Simulation summary

PBEsol run on AgInSe2 (AISe) (P4/nmm), (1 0 0) surface plane, 3.9 Å thick film finished: work function φ = 4.35 eV
r2SCAN run on AsGaInN(11-20) surface (P3m1), 7.4 Å thick film finished: conduction band minimum below the vacuum level = 4.51 eV